Crystal & Symmetry & Functional & Energy of formation [eV per atom] \\
\hline
Eu₃Rh & Pnma & r2SCAN & -0.33 \\
C₂₀H₂₄N₂O₆S₂ & P-1 & r2SCAN+rVV10 & -0.27 \\
CuIn₈ & I4/mmm & r2SCAN & 0.08 \\
MgHfZn₂ & P4/mmm & r2SCAN & -0.19 \\
Cs2TiI2Cl4 & I4/mmm & r2SCAN+rVV10 & -1.92 \\
AuCl₂ & P-1 & r2SCAN+rVV10 & -0.42 \\
Ag₂CuBr₄ & I-42m & r2SCAN+rVV10 & -0.38 \\
Tl2MgPu3O12 & C2/m & r2SCAN & -2.24 \\
Cs₃Ta₂Ni₃S₈ & C2 & r2SCAN+rVV10 & -1.12 \\
Ti2ReB2 & P4/mbm & r2SCAN & -0.90 \\
AlHSe & Pnnm & r2SCAN+rVV10 & -0.56 \\
SrPb2OsO6 & P21/c & r2SCAN & -1.62 \\
C₁₆H₂₆B₂N₂O₈ & P1 & r2SCAN+rVV10 & -0.52 \\
Cs₂TlCl₅ & Pnma & r2SCAN+rVV10 & -1.74 \\
MgCoRhGe & F-43m & r2SCAN & -0.33 \\
KAgAl₂Br₈ & P-3 & r2SCAN+rVV10 & -1.27 \\
BaRuPoO₆ & P312 & r2SCAN & -1.55 \\
LuSb₂O₄Cl & P4/mmm & r2SCAN & -2.19 \\
CsCdNpI6 & C2 & r2SCAN+U & -1.27 \\
Pd₆PtAu₃ & Pbam & r2SCAN & -0.03 \\
CsCr₂ZrO₈ & P-3m1 & r2SCAN+U & -2.33 \\
RbAg₃ZrSe₄ & P-43m & r2SCAN+rVV10 & -0.79 \\
Ba₂IrPd₃Sn₄ & P-4m2 & r2SCAN & -0.67 \\
KNa₂Tl₃F₆ & C2/m & r2SCAN & -2.36 \\
ZrTi₅Mn₄ & P4/mmm & r2SCAN & -0.07 \\
Y₂MgGa₂ & P4/mbm & r2SCAN & -0.64 \\
Sr₂Pt₃ & Immm & r2SCAN & -0.93 \\
Mg₂Ir₃PtGe₄ & P-4m2 & r2SCAN & -0.39 \\
YAg₂Ge₂ & I4/mmm & r2SCAN & -0.39 \\
C₁₈H₁₈ClN₃O₄ & P1 & r2SCAN+rVV10 & -0.21 \\
SrSbS₂F & P-1 & r2SCAN+rVV10 & -2.00 \\
Cs₃AuF₂ & Pmc2₁ & r2SCAN+rVV10 & -2.00 \\